Computed values

* monoclinic Zn$_2$Re$_2$O$_9$ (11$\bar{2}$) surface (space group C2/m): r2SCAN surface energy 0.21 J/m2
* rhombohedral ZrNb$_3$O$_6$ (21$\bar{3}$1) surface (space group R$\bar{3}$): r2SCAN surface energy 1.26 J/m2
* Ag2PdO3 (space group R3c), (11-26) surface: r2SCAN (remark: perhaps lowered by a distortion) surface energy 0.76 J/m2
* monoclinic TlAcO$_3$ (101) surface (space group P2$_1$/m): r2SCAN surface energy 0.56 J/m2
* hexagonal ZrNbN$_2$ (10$\bar{1}$2) surface (space group P6$_3$/mmc): r2SCAN surface energy 1.56 J/m2
* trigonal AlSb$_3$ (10$\bar{1}$1) surface (space group P3m1): r2SCAN+rVV10 (remark: may be polar) surface energy 0.42 J/m2
* tetragonal Fe$_2$NiBe$_2$Ga (103) surface (space group P4/mmm): r2SCAN surface energy 2.01 J/m2
* cubic ordered Mg$_{0.25}$Cd$_{0.75}$Se (100) surface (space group P$\bar{4}$3m): r2SCAN+rVV10 surface energy 0.60 J/m2
* rhombohedral ordered Sn$_{0.5}$Ge$_{0.5}$Te (10$\bar{1}$4) surface (space group R3m): r2SCAN surface energy 0.27 J/m2
* Li3InP2 (space group P42/nmc), (101) surface: r2SCAN surface energy 0.45 J/m2
* tetragonal (SF$_3$)(BF$_4$) (space group P$\bar{4}$), (210) facet: r2SCAN+rVV10 surface energy 0.08 J/m2
* MgCo6Si6 (space group P6/mmm), (20-21) surface, no spin: r2SCAN surface energy 2.08 J/m2
* BPH4 (space group Pmn21), (010) surface, another cut: r2SCAN+rVV10 surface energy 0.11 J/m2
* monoclinic TlGeTe$_2$ (012) surface (space group P2$_1$/c): r2SCAN+rVV10 surface energy 0.27 J/m2
* L21 Ru$_2$TaAl (111) surface: r2SCAN surface energy 3.50 J/m2
* rhombohedral LaSb$_3$Te$_6$ (0001) surface (space group R3m), another cut: r2SCAN+rVV10 surface energy 0.19 J/m2